Computed values

Y2HfPd9 (P4/mmm, No. 123)
functional: r2SCAN meta-GGA
CIE 1976 lightness: 80
redness (a*): -1
CIELAB yellow-blue coordinate b*: -4
CIELAB chroma C*: 4

C9H12N4O4S (P-1, No. 2)
functional: r2SCAN+rVV10
number of 2p electrons per carbon atom in filled states: 2.5
VBM-referenced center of mass of the occupied C 2p partial DOS: -5.67 eV
number of 1s electrons per hydrogen atom in filled states: 0.6
VBM-referenced center of mass of the occupied H 1s partial DOS: -6.13 eV
number of 2p electrons per oxygen atom in filled states: 4.4
VBM-referenced center of mass of the occupied O 2p partial DOS: -4.49 eV

Cs4U(SCN)8 (P4/n, No. 85)
functional: r2SCAN+rVV10 shifted to the HSE06 gap
refractive index extrapolated to infinite wavelength: 1.75
electronic contribution to the dielectric constant: 3.08
n at 589 nm: 1.80
static electronic birefringence: 0.029
birefringence at a wavelength of 589 nm: 0.031
Abbe number Vd: 20

MnV(PO4)2F2 (P-1, No. 2)
functional: r2SCAN+U
modulus of rigidity (G): 39.5 GPa
modulus of elasticity in tension: 96.9 GPa
negative ratio of transverse to axial strain: 0.23
mass density: 3.33 g/cm³
bulk modulus of elasticity: 54.9 GPa
universal anisotropy factor AU: 2.9

Rb7EuFe6O2(PO4)8 (P-1)
functional: HSE06 hybrid DFT
computed minimum vertical gap between the valence and conduction bands: 2.90 eV

La2Pd2Sb (P4/mbm, No. 127)
functional: r2SCAN meta-GGA
wavelength of the dip in reflectivity: 510 nm
reflectance R(λ_dip): 40 %

Rb2CuBr3 (Pnma)
functional: r2SCAN+rVV10
average Bader charge of Rb: 0.84 e
average Bader charge of Cu: 0.50 e
average Bader charge of Br: -0.72 e

ScZr5Rh6 (Cmmm)
functional: r2SCAN meta-GGA
wavelength of the dip in reflectivity: 490 nm
reflectance R(λ_dip): 33 %

HfZrAu2Ge4 (P4mm, No. 99)
functional: r2SCAN meta-GGA
smallest gold–gold separation d_min: 2.76 Å
first-neighbor distance r(Au–Ge): 2.76 Å
smallest germanium–germanium separation d_min: 2.76 Å
first-neighbor distance r(Hf–Ge): 2.82 Å
first-neighbor distance r(Zr–Ge): 2.83 Å

Ti2Nb2Co (I4/mmm, No. 139)
functional: r2SCAN meta-GGA
remark: metallic, and in good metals electrons carry most of the heat
Pugh ratio (K/G): 2.85
vl: 5.55 km s⁻¹
S-wave velocity VS: 2.71 km s⁻¹
Debye velocity: 3.05 km s⁻¹
Debye temperature: 361 K
theoretical minimum κL: 0.97 W/(m K)

LuAuPb (F-43m, No. 216)
functional: r2SCAN meta-GGA
cell volume per atom: 25.2 Å³ per atom

Ho5Ir2 (C2/c, No. 15)
functional: r2SCAN meta-GGA
ωp: 1.98 eV
vF,rms: 2.12 ×10⁵ m/s
resistivity–mean free path product (ρλ): 29.3 ×10⁻¹⁶ Ω m²
lowest Drude plasma frequency: 1.71 eV
largest principal plasma frequency: 2.20 eV
ρλ along the most favorable axis: 24.5 ×10⁻¹⁶ Ω m²

CaFeTa2N4 (Cmcm, No. 63)
functional: r2SCAN meta-GGA
Ta-site Vzz: -5.78 ×10²¹ V/m²
asymmetry parameter η of the Ta EFG tensor: 0.93
abs(CQ) for Ta: 443 MHz
max. NQR freq. (Ta): 86.2 MHz

NaHgAlCl4 (P21/m)
functional: r2SCAN+rVV10
CBM effective mass: 0.62 m_0

Cs4LaAc3Te8 (R-3m)
functional: r2SCAN+rVV10
enthalpy of formation: -1.77 eV/atom

MgZr3Co4 (R-3m, No. 166)
functional: r2SCAN meta-GGA
σ_abs/V for a small spherical nanoparticle in water at λ = 400–700 nm: 10 μm²/μm³
σ_abs/V for a small spherical nanoparticle in water at λ = 700–1350 nm: 5.7 μm²/μm³

BaZnGe (P63/mmc)
functional: r2SCAN meta-GGA
R at λ = 450 nm: 34 %
R at λ = 550 nm: 38 %
R at λ = 633 nm: 47 %
R at λ = 650 nm: 47 %

Hf6AuGa (Pm-3, No. 200)
functional: r2SCAN meta-GGA
Hf 5d partial density of states at the Fermi level per eV per Hf atom: 0.98
Au 5d partial density of states at the Fermi level per eV per Au atom: 0.076
Ga 4s partial density of states at the Fermi level per eV per Ga atom: 0.019
Ga 4p partial density of states at the Fermi level per eV per Ga atom: 0.21

ScHf3Zn4 (Pmmm, No. 47)
functional: r2SCAN meta-GGA
cell volume per atom: 17.8 Å³ per atom

Sr4Pd4O11 (P1, No. 1)
functional: r2SCAN meta-GGA
bulk modulus of elasticity: 130 GPa

Sc6VO12 (R-3, No. 148)
functional: r2SCAN meta-GGA
saturation magnetization: 0.055 T
spin polarization at the Fermi level: -91 %

Mn3Te2Se2 (C2/m)
functional: r2SCAN meta-GGA
net magnetic moment μ: 0.00 μB per atom

Y2Ni3Si2 (C2/m, No. 12)
functional: r2SCAN meta-GGA
number of 4d electrons per yttrium atom in filled states: 2.2
band center ε_4d − EF of occupied Y states: -2.19 eV
number of 3d electrons per nickel atom in filled states: 8.9
band center ε_3d − EF of occupied Ni states: -2.04 eV
number of 3p electrons per silicon atom in filled states: 3.1
band center ε_3p − EF of occupied Si states: -3.45 eV

CsAgIn2Cl8 (R-3, No. 148)
functional: r2SCAN+rVV10
cell volume per atom: 28.6 Å³ per atom